Calculated properties

| compound | case | theory | remark | lowest segregation energy relative to the same kind of site in bulk NiAl (negative if bound) [eV] |
|---|---|---|---|---|
| Si substituting for Ni at the Σ3 (112)[1-10] symmetric tilt grain boundary in CsCl-type NiAl | solute coverage 1.24 atoms/nm² | r2SCAN | not checked against measurements | -0.60 |